V_O near the a-SiO2/a-InGaZnO4 interface, model 2, 2.3 Å into the amorphous InGaZnO4 from interface 1, total charge +1, reaction: H in the O vacancy → the vacancy + H on a nearby anion by r2SCAN + harmonic transition-state theory (remark: one path at one site in one model; may include a change elsewhere in the stack; the products have a lower arrangement; the end differs between HSE06 and r2SCAN; only H's modes are counted; no tunnelling; not checked against measurements) -> kinetic isotope effect on the reverse rate, hydrogen over deuterium (at 125 °C) 5.4, kinetic isotope effect on the reverse rate, hydrogen over deuterium (at 400 °C) 2.8